Calculated properties

| Formula | Symmetry | Functional | Remark | Highest zone-center phonon frequency [cm-1] |
|---|---|---|---|---|
| Ni3Cu3Sn2 | P-6m2 | DFT-PBEsol | without LO-TO splitting | 251 |